Computed values

Ir(hfac)(CO)2 adsorbed on Ir(111) precovered with 4.3 C2H5 per nm², 1.61 nm² cell, hfac: hexafluoroacetylacetonate
functional: rev-vdW-DF2
C–F bond length in the adsorbate: 1.35 angstrom